Computed values

formula; case; functional; integrated spin magnetization in the atom's Voronoi volume [electrons]
4H-SiC; Ir-for-Si substitution, 4H polytype, charge -2, spin 3/2, on the hexagonal site of Si, about C3v symmetry, nucleus: Ir with 4 C at 2.06 to 2.08 Å, part of the defect and with the most spin; r²SCAN on HSE06 geometries; 1.205